The Sb interstitial in 4H-silicon carbide (ground-state configuration along the migration path) was studied in r2SCAN meta-GGA (remark: a rival form or path lies close; not checked against measurements), where its Ω_rel for q = +3 with EF at the valence-band maximum equals 21.4 Å³ and its Ω_rel for q = +3 with EF at the conduction-band minimum equals 22.4 Å³.

Within DFT (PBEsol), the W interstitial in monoclinic hafnia [P2₁/c, No. 14] (ground-state configuration along the migration path) (remark: a rival form or path lies close; not checked against measurements) is found to have an Ω_rel for q = +2 with EF at the valence-band maximum of 13.2 Å³ and an Ω_rel for q = +2 with EF at the conduction-band minimum of 16.2 Å³.

In at a substitutional site adjacent to the H interstitial in diamond cubic silicon [Fd-3m, No. 227] (lowest-energy structure taken separately for each charge) was studied in DD-r2SCAN, where its relaxation volume in charge state 0 equals 18.7 Å³, its biaxial strain coefficient of the defect formation energy ((001) plane, tensile positive), lowest value over all orientations, charge state 0 equals -152 meV/%, its (dE_f/dε_∥)_max over orientations, (001) biaxial strain, tension positive, q = 0 equals -133 meV/%, its dE_f/dε for uniaxial stress ∥ [110] (ε > 0 in tension, q = 0, min. over orientations) equals -79 meV/% and its highest slope of formation energy vs. tensile strain among defect orientations, uniaxial stress along [110], charge 0 equals -57 meV/%.

O on the N site adjacent to an Al-site vacancy in wurtzite aluminum nitride [P6₃mc, No. 186] (lowest-energy structure taken separately for each charge) was studied in HSE06 hybrid DFT (remark: not checked against measurements), where its Ω_rel for q = -1 with EF at the valence-band maximum equals 2.9 Å³, its Ω_rel for q = -1 with EF at the conduction-band minimum equals -4.1 Å³, its dE_f/dε_∥ ((001) biaxial strain, tension positive, charge state -1, EF = E_VBM) equals -178 meV/%, its rate of change of the formation energy with uniaxial-stress tensile strain along [100], q = -1, Fermi energy at the valence band edge, lowest value over orientations equals -81 meV/% and its max. dE_f/dε over orientations (uniaxial stress ∥ [100], tensile ε > 0, q = -1, EF = E_VBM) equals -35 meV/%.

Interstitial O in alpha-aluminum oxide [R-3c, No. 167] (lowest-energy structure taken separately for each charge) was studied in HSE06 hybrid DFT (remark: not checked against measurements), where its Ω_rel for q = -2 with EF at the valence-band maximum equals 11.4 Å³, its Ω_rel for q = -2 with EF at the conduction-band minimum equals -5.0 Å³, its dE_f/dε_∥ ((001) biaxial strain, tension positive, charge state -2, EF = E_VBM) equals -530 meV/%, its rate of change of the formation energy with uniaxial-stress tensile strain along [100], q = -2, Fermi energy at the valence band edge, lowest value over orientations equals -194 meV/% and its max. dE_f/dε over orientations (uniaxial stress ∥ [100], tensile ε > 0, q = -2, EF = E_VBM) equals -170 meV/%.

Within r2SCAN meta-GGA, the Mg interstitial in β-gallium(III) oxide [C2/m, No. 12] (ground-state configuration along the migration path) (remark: a rival form or path lies close; not checked against measurements) is found to have an Ω_rel for q = +2 with EF at the valence-band maximum of 15.8 Å³ and an Ω_rel for q = +2 with EF at the conduction-band minimum of 30.2 Å³.